SnTiBa2O6 (No. 225), 6 GPa by MS1 → volume 13.1 Å³/atom
BiLiRb2 (No. 63) by HSEsol → volume 40.0 Å³/atom
Mo2LaSi2C (No. 123) by PBEsol → volume 16.0 Å³/atom
Mg2NaRbAs2 (No. 99) by r2SCAN → volume 26.9 Å³/atom
CaLa2InS (P4/mmm) by HSE06 → volume 32.4 Å³/atom
RhMoZrHf (No. 99), 3 GPa by r2SCAN → volume 17.5 Å³/atom
Pd2TiZrSi2 (No. 115) by HSE06 → volume 17.5 Å³/atom
ordered Ti0.75Hf0.25Zn (No. 123) by PBEsol → volume 15.5 Å³/atom
Pb3BaO4 (No. 107), under uniaxial strain of +0.75% in the [100] direction by SevenNet-0 (machine-learned potential) → volume 21.4 Å³/atom
Lu3LaS8 (No. 1) by PBEsol → volume 22.1 Å³/atom
Cu3YP (No. 107) by LDA → volume 14.4 Å³/atom
Ga4Mn (No. 229), 2 GPa by r2SCAN → volume 16.9 Å³/atom
HgK2Se (No. 225) by r2SCAN → volume 31.3 Å³/atom
InAuTe2 (No. 1) by r2SCAN → volume 32.6 Å³/atom
CdMg2BN3 (No. 194) by SevenNet-0 (machine-learned potential) → volume 14.0 Å³/atom
ε-Ni3N, -1.2% (10-10) biaxial strain by r2SCAN → volume 9.5 Å³/atom
Mg2Bi2S4BrCl (Cm) by r2SCAN → volume 23.6 Å³/atom
PdSrF6 (No. 225), +2% (001) biaxial strain by PET-MAD-S 1.6 (machine-learned potential) → volume 20.7 Å³/atom
AlInAgZr (No. 47) by MS-B86bl → volume 19.2 Å³/atom
Ni2RuW (No. 123) by LDA → volume 12.1 Å³/atom
In2AgNi (No. 164) by HSE06 → volume 20.2 Å³/atom
InAlS3 (Cc) by PBEsol → volume 23.6 Å³/atom
BiRh4Mn4Sb3 (No. 215) by HSE06 → volume 19.5 Å³/atom
ordered Sc0.5Ga0.5N (No. 26) by PBEsol → volume 12.6 Å³/atom
NbRb2SeCl5 (No. 107), 2 GPa by r2SCAN → volume 26.6 Å³/atom
Al4Sn3InLa2 (No. 38) by PBEsol → volume 24.2 Å³/atom
TlYSe2 (No. 194) by r2SCAN → volume 29.1 Å³/atom
GeSbO2I (No. 107) by HSE06 → volume 19.2 Å³/atom
ordered Ba0.75Ca0.25Te (No. 65) by PBEsol → volume 39.4 Å³/atom
Ir2YGeP (No. 107) by AM05 → volume 16.2 Å³/atom
ordered Hf1.5Zr0.5Rh (No. 99) by PBEsol → volume 18.3 Å³/atom
LaCaNaF6 (No. 143), -2% (0001) biaxial strain by LDA → volume 12.2 Å³/atom